First-principles data

- orthorhombic MnCoNi₂ (space group Pmmm, #47): rev-vdW-DF2 (remark: doubtful: it includes the strain energy of another functional's geometry) formation energy 0.01 eV/atom
- hexagonal NaSnSb (space group P6₃mc, #186): r2SCAN shear modulus (Hill average) 15.60 GPa, Young's modulus (Hill average) 38.98 GPa, elastic constant C11 59.95 GPa, elastic constant C12 15.80 GPa, elastic constant C13 16.05 GPa
- rock-salt ScN (space group Fm-3m): PBE formation energy -1.92 eV/atom [experiment: formation enthalpy -1.48 eV/atom (298 K)]
- Sc5InN6 (space group Cmmm), -0.75% biaxial strain in the (100) plane: PBE electron effective mass 0.27 m_e